Simulation summary

[DFT (r2SCAN)] monoclinic O7ReSi2Yb in C2: magnetic moment per atom = 0.00 μB/atom
[DFT (r2SCAN)] tetragonal intermetallic TiNb2Ir in P4_2/mmc: magnetic moment per atom = 0.00 μB/atom
[r²SCAN+U] TlMgUBr6 in P-31c: magnetic moment per atom = 0.33 μB/atom
[r²SCAN+rVV10] triclinic thallium silver technetium chloride (TlAg2TcCl8) in P-1: magnetic moment per atom = 0.00 μB/atom
[r²SCAN+rVV10] monoclinic cesium manganese selenide (CsMnSe2) in C2/c: magnetic moment per atom = 0.00 μB/atom
[r²SCAN+U] monoclinic As4Cu3H2K4O16 in P2_1/c: magnetic moment per atom = 0.00 μB/atom
[r²SCAN+U] SrIn2NpBr8 in P2/m: magnetic moment per atom = 0.00 μB/atom
[DFT (r2SCAN)] orthorhombic intermetallic FeCo14Ir in Amm2: magnetic moment per atom = 1.79 μB/atom
[r²SCAN+U] PbCu2(SeO3)3 in P-1: magnetic moment per atom = 0.00 μB/atom
[DFT (r2SCAN)] monoclinic intermetallic La4Co2Ag5 in P2/m: magnetic moment per atom = 0.10 μB/atom
[r²SCAN+rVV10] monoclinic cesium potassium phosphide (Cs3K2P4) in C2/m: magnetic moment per atom = 0.00 μB/atom
[r²SCAN+U] tetragonal magnesium zinc vanadium oxide (Mg6ZnVO8) in P4/mmm: magnetic moment per atom = 0.00 μB/atom